Simulation summary

When the NbMn₂(1 1 6) surface (I4/mmm, no. 139) is calculated with r2SCAN+rVV10, the surface formation energy is 2.32 J m⁻².

We ran r2SCAN meta-GGA on the Ti₂Mn₃Al(112̄1) surface (P6₃/mmc, no. 194) and found that its surface formation energy is 2.06 J m⁻².